{"compound": "LiMg2O4", "space_group": "Imma", "method": "GGA-PBEsol", "heat of formation [eV atom⁻¹]": -1.57}
{"compound": "HgCdSeTe", "space_group": "Pmm2", "method": "r²SCAN", "unit cell dimension a [angstrom]": 4.515, "lattice parameter b [angstrom]": 4.518, "cell length c [angstrom]": 6.330, "density [g cm⁻³]": 6.682, "mean distance to the closest neighbouring atom [angstrom]": 2.724, "smallest first-neighbour distance of cadmium [angstrom]": 2.682}
{"compound": "SnSiGe2", "space_group": "P31m", "system": "(0001) biaxial strain, ε = -1.5%", "method": "GGA-PBEsol", "mean atomic volume [Å3/atom]": 24.2}
{"compound": "La4AgGaO8", "space_group": "C2/m", "method": "GGA-PBEsol", "electron band mass [m₀]": 0.52}
{"compound": "cubic aluminum fluoride", "system": "R32 starting configuration", "method": "PET-OMat-S (machine-learned potential)", "ΔE relative to Pm-3m [meV/atom]": 0.00}
{"compound": "Si2CO6", "space_group": "C2", "system": "ε_[010] = -1%, uniaxial", "method": "GGA-PBE", "electron band mass [m₀]": 0.53}
{"compound": "HfTiV2O8", "space_group": "Pm", "system": "(010) biaxial strain, ε = +0.8%", "method": "GGA-PBEsol", "maximum first-shell bond length around oxygen [angstrom]": 2.090}
{"compound": "ZrMoN2", "space_group": "P-6m2", "method": "SevenNet-0 (machine-learned potential)", "heat of formation [eV atom⁻¹]": -0.88}
{"compound": "Ga2ScInN4", "space_group": "P2/m", "method": "MACE-MPA-0 (machine-learned potential)", "mean atomic volume [Å3/atom]": 11.0}
{"compound": "Sr3Ru2SnO9", "space_group": "Cmmm", "system": "(001) biaxial strain, ε = -1.5%", "method": "GGA-PBE", "calculated VBM–CBM gap [eV]": 0.00}
{"compound": "AuNi2", "space_group": "I4/mmm", "method": "GGA-PBEsol", "lowest optical phonon frequency at Γ (imaginary shown as negative) [cm^-1]": 157.8}
{"compound": "TlGeI3", "space_group": "P2_1/m", "method": "PET-OMat-S (machine-learned potential)", "incompressibility [GPa]": 8}
{"compound": "Cs2CuAsCl6", "space_group": "Fm-3m", "method": "GGA-PBE", "density [g cm⁻³]": 3.787, "mean distance to the closest neighbouring atom [angstrom]": 2.779, "unit cell dimension a [angstrom]": 10.27, "average distance from the Cl site to its 2 nearest neighbors [angstrom]": 2.567}
{"compound": "MnVO4", "space_group": "Cmmm", "system": "(001) biaxial strain, ε = +1%", "method": "GGA-PBE", "net magnetic moment μ [μB per atom]": 0.61}
{"compound": "Nb6AlAs", "space_group": "Pm-3", "method": "GGA-PBEsol", "unit cell dimension a [angstrom]": 5.110, "density [g cm⁻³]": 8.205, "mean distance to the closest neighbouring atom [angstrom]": 2.620}
{"compound": "BaSrZr2O6", "space_group": "Amm2", "system": "(001) biaxial strain, ε = +2%", "method": "GGA-PBEsol", "remark": "doubtful", "orientationally averaged effective hole mass (harmonic average) [m₀]": 1.281}